With CCSD(T)//PBE0-D3(BJ), we obtain for the gas-phase reaction ZnCl(NHEt) → ZnCl + NHEt (remark: not checked against measurements) a bond dissociation enthalpy at 298 K of 329.5 kJ mol⁻¹.
Calculations on an O atom (bonded to 2 In and 1 Zn; 3.43 Å from the defect) at interstitial H (charge +1; as a hydroxyl; nearest metals In at 2.6 Å, Zn at 2.6 Å, In at 2.6 Å, Ga at 2.7 Å and Zn at 2.9 Å) in a-InGaZnO₄ cooled at a rate of 3 × 10¹² K/s with HSE06 on r2SCAN geometries (remark: such values missed their lab check; a learned potential made the glass; includes a lasting rearrangement of the glass) yield a C_Q (e²qQ/h) of ¹⁷O of 5.05 MHz.
With DFT-PBEsol, we obtain for the band of the Si-O stretch of OH bonded to Si (mixed with the motion of the slab's own bonds; one mode per cell) at the reacting site after the step O-H* + SiPh(OMe)3 → O-SiPh(OMe)2* + MeOH on a-SiO₂ terminated by OH at an areal density of 4.1 nm⁻² (1.5 nm² cell) (remark: such values missed their lab check in r2SCAN+rVV10; one small patch, and a learned potential made the glass; the product may have lower forms) a harmonic frequency of 951 cm⁻¹.
Calculations on the gas-phase dissociation Ni(MeCp)H⁻ → Ni(MeCp) + H⁻ with ωB97M-V//ωB97X-D3(BJ) (remark: not checked against measurements; the double hybrid and the other functionals disagree) yield a dissociation energy at 0 K of 3.27 eV.
With r2SCAN with a full core hole, we obtain for an O atom (neighbours Ga at 1.85 Å (which has 4 O), In at 2.19 Å (5 O), In at 2.21 Å (6 O), In at 2.34 Å (5 O)) in amorphous indium gallium oxide with an atomic In:Ga ratio of 3:1 (defect-free, quenched sample 3, 1 eV broadening, energy scale calibrated to ZnO's measured peak) (remark: such values missed their lab check; a learned potential made the glass) an O K-edge absorption threshold (taken at a cross-section of 0.25 Mb) of 532.13 eV, an O K-edge XAS intensity-weighted average energy (IWAE, 528–548 eV) of 538.35 eV, a 1st peak energy in O K-XANES (of 3 peaks) of 533.9 eV, a photon energy of O K-edge absorption peak 2 of 3 of 537.0 eV and a photon energy at the 3rd of 3 O K-edge absorption maxima of 538.6 eV.
With r2SCAN molecular dynamics, we obtain for the recoil ejection of NH2 from the surface of amorphous Si2N2O with 1.7 NH2, 3.4 OH and 3.4 NH per nm² (kick along the outward normal to the group NH2 as a whole, which has 1 N-Si bond to the surface and whose N lies 0.66 Å below the highest atom, 1.18 nm² cell at 0 K, one trajectory after a recoil of 5.7 eV) (remark: a learned potential made the glass) a ΔE_pot at 6.81 fs of 1.74 eV, a ΔE_pot at 15.41 fs of 3.41 eV, a ΔE_pot at 28.91 fs of 4.57 eV and a ΔE_pot at 49.91 fs of 4.96 eV.
Calculations on O₂ group replacing one S atom in a suspended 1T-ZrS₂ monolayer with rev-vdW-DF2 (remark: the same atoms are lower as another defect; such values missed their lab check) yield a (0/-2) level relative to the valence band maximum of 1.59 eV, a (0/-2) level's depth below the conduction band minimum of -0.45 eV, a vacuum-aligned ε(0/-2) of -5.00 eV, a (+2/0) level relative to the valence band maximum of -0.45 eV, a (+2/0) level's depth below the conduction band minimum of 1.59 eV and a vacuum-aligned ε(+2/0) of -7.04 eV.
Calculations on the gas-phase reaction La(iBu)3 → LaH(iBu)2 + Me2C=CH2 with transition-state theory on ωB97M(2)//PBE0-D3(BJ) (remark: not checked against measurements; the saddle lies below the separated products) yield a decadic logarithm of k∞ in s⁻¹ at a temperature of 200 °C of 5.5, a decadic logarithm of k∞ in s⁻¹ at a temperature of 300 °C of 6.9 and a decadic logarithm of k∞ in s⁻¹ at a temperature of 400 °C of 8.0.
Calculations on an interstitial Ta atom (Taᵢ) in cubic boron monoarsenide (charge +1, no free-carrier scattering, 1e20 defects/cm³) with r2SCAN + T-matrix and Boltzmann transport (remark: this method missed its lab check on dopants that give free carriers) yield a suppression of the phonon thermal conductivity at 300 K of 95 % and an excess thermal resistivity at 300 K of 15 m K/kW.
With HSE06 on r2SCAN+rVV10 geometries, we obtain for a free-standing (001) film of 6 cation layers cut from monoclinic (P21/c) HfO2 (with 1 HF taken up on each face per 26 Å² cell) (remark: not checked against measurements; sensitive to the arrangement of H; the k-mesh can miss a band edge) an E_vac − E_CBM(bulk) averaged over both faces of 2.96 eV.
Calculations on a Zn atom (bonded to 4 O; 2.49 Å from the defect) at an O vacancy holding two H (charge +2; as one H on metal and a hydroxyl; the missing O was bonded to 4 Zn; nearest metals Zn at 2.1 Å, Zn at 2.2 Å, Zn at 2.3 Å, Zn at 2.8 Å and Zn at 3.7 Å) in amorphous gallium zinc oxide with an atomic Ga:Zn ratio of 1:5 with DFT-r2SCAN (remark: such values missed their lab check; a learned potential made the glass) yield a ⁶⁷Zn quadrupolar coupling constant C_Q of -15.4 MHz and a quadrupole asymmetry parameter η of 0.84.
Calculations on an O atom (neighbours Ga at 1.87 Å (which has 4 O), In at 2.15 Å (6 O), In at 2.19 Å (6 O); 3.26 Å from the defect) at an O vacancy (charge +2; the missing O was bonded to 1 In and 2 Ga; nearest metals Ga at 1.8 Å, In at 2.3 Å, Ga at 2.7 Å, Ga at 2.8 Å and In at 3.2 Å) in amorphous indium gallium oxide with an atomic In:Ga ratio of 1:1 with DFT-r2SCAN (remark: such values missed their lab check; a learned potential made the glass; includes a lasting rearrangement of the glass) yield a C_Q (e²qQ/h) of ¹⁷O of 3.53 MHz and a quadrupole asymmetry parameter η of 0.47.
With HSE06-D3(BJ)//r2SCAN+rVV10, we obtain for the reaction SiH2Cl2(g) → SiHCl2* + H* (dissociative adsorption; SiHCl2 goes to the P atom and H to the Ge atom) at the two atoms of one dimer (bare Ge and bare P) on clean Ge(001)-(2×1) surface (2.56 nm² cell) (remark: r2SCAN+rVV10 missed its lab check on barriers; its electronic state is in doubt) a ΔE_TS with reactants at infinite separation as reference of -0.26 eV.
With DFT-r2SCAN, we obtain for interstitial C at the C core of the basal 90° Shockley partial in SiC in P63mc (4H polytype, Burgers vector 1/3⟨1-100⟩, line along ⟨11-20⟩, glide plane (0001), core structure: glide set, with the double-period reconstruction, one defect per 12.3 Å of line) (remark: this method missed its lab check in Si) a dislocation binding energy for a Fermi level 0.48 eV above the valence band maximum, positive if attractive of 4.62 eV and a dislocation binding energy for a Fermi level 2.4 eV above the valence band maximum, positive if attractive of 5.86 eV.
Calculations on the reaction Mo(C₆H₆)₂⁺(g) → Mo(C₆H₆)(g) + C₆H₆⁺(g) with ωB97M-V//ωB97X-D3(BJ) (remark: not checked against measurements) yield a dissociation energy at 0 K of 7.13 eV.
With DFT-r2SCAN, we obtain for a Si dangling bond (backed by two Si and one O) with added F near the interface of HfO2/nitrided SiO2 on Si(001) (0.4 Å into the Si from interface 1, the upper (001) face of Si against SiO2) (remark: one site in one model; the site was built around H, so may be tight; a lower structure may be missing; not checked against measurements) an energy released on trapping interstitial fluorine from 6.5 Å inside the silicon (positive if bound, Fermi energy at the silicon valence band top) of 2.97 eV, an E_b (relative to F_i at 6.5 Å depth in Si, E_F = E_V + E_g/2 of Si, positive if bound) of 3.35 eV and a binding energy E_B in the n-type limit (E_F at the Si CBM, reference: F interstitial 6.5 Å into the Si, positive means bound) of 3.46 eV.
Calculations on gaseous SiMe(vinyl) (name: methyl(vinyl)silicon) with ωB97M-V//ωB97X-D3(BJ) (remark: not checked against measurements) yield a vertical ionisation energy (VIE) of 8.17 eV, an ionization energy (adiabatic) of 7.72 eV, a vertical electron affinity of 0.43 eV, an EA (adiabatic) of 0.63 eV and a VDE of the anion of 0.75 eV.
With RPBE//rev-vdW-DF2, we obtain for the reaction CH3NH2* → CH3NH* + H* on Cu(111) (remark: not checked against measurements) an energy of reaction with all species adsorbed separately of 0.79 eV.
With CCSD(T)//ωB97X-D3(BJ), we obtain for the gas-phase dissociative electron attachment e⁻ + PO → P + O⁻ (remark: not checked against measurements) a thermochemical threshold E_th(0 K) of 4.60 eV.
Calculations on a surface Ru atom (bonded to 9 Ru, and to Cl of the adsorbate; 1.2 Å below the adsorbate-free surface's top heavy atom; one of 3 alike) beside reacted GeCl4 (split into Cl2Ge (on O and Ru) and 2 × Cl (on Ru)) on Ru(0001), with a quarter layer of O in hcp hollows (2×2) (coverage 0.99 per nm²) with RPBE ΔSCF on r2SCAN+rVV10 geometries (remark: its lab check passed, but had no case like this; other products may be lower) yield an E_B(Ru 3d5/2) (E_F = 0, calibrated to one experimental line) of 279.70 eV and a ΔBE(Ru 3d5/2) vs. the substrate peak of -0.29 eV.
Calculations on a Zn atom (bonded to 4 O; 3.95 Å from the defect) at an O vacancy (charge +2; the missing O was bonded to 2 In and 2 Zn; nearest metals In at 2.2 Å, Zn at 2.5 Å, Zn at 2.5 Å, In at 2.7 Å and In at 3.2 Å) in amorphous indium zinc oxide with an atomic In:Zn ratio of 1:3 with LAK on r2SCAN geometries (remark: such values missed their lab check; a learned potential made the glass; the sign means little, as η is near 1) yield a ⁶⁷Zn quadrupolar coupling constant C_Q of 8.8 MHz.
With r2SCAN+rVV10, we obtain for a C atom (in CH3; bonded to 3 H, and to Si of the surface; one of 2 alike) of reacted InMe3 (split into CH3In (on Ni and Si) and 2 × CH3 (on Si)) on bare Pnma-NiSi(010) (shortest cell edge along b) (coverage 0.89 per nm²) (remark: the thin slab distorts; the surface is metastable, as it has a lower form; other products may be lower) a C–H bond length of 1.09 Å, a bond length between adsorbate C and surface Si of 1.89 Å and a Δz above the uppermost heavy atom of the adsorbate-free surface of 1.9 Å.
Calculations on sphalerite-type AlN with Ca and Ta occupying 8.33% and 4.17% of the cation sublattice, respectively (stress-free, one quasi-random Al42Ca4Ta2N48 cell) with r2SCAN+rVV10 (remark: not checked against measurements) yield an E − E_wz of 105.3 meV per formula unit.
With DFT-r2SCAN, we obtain for an interstitial H atom neighboring an interstitial H atom (Hᵢ–Hᵢ) in wurtzite beryllium monoxide (in its lowest form at each charge) (remark: the pair may not be bound; not checked against measurements) a (+2/0) level relative to the valence band maximum of 3.09 eV, a pressure coefficient of the energy separation from the VBM up to the (+2/0) level of -7 meV/GPa and a d(E_C − E_T)/dp, +2/0 level of 56 meV/GPa.